We ran optPBE-vdW on Ga4InP2N2Sb [No. 8] (remark: doubtful: it includes the strain energy of another functional's geometry) and found that its mixing enthalpy with respect to Cm InGa4P4Sb and Cm InGa4N4Sb is 41.12 meV/atom. When Ga4InPN3Sb [No. 8] is calculated with DFT (r2SCAN), the mixing enthalpy with respect to Cm InGa4P4Sb and Cm InGa4N4Sb is 73.46 meV/atom.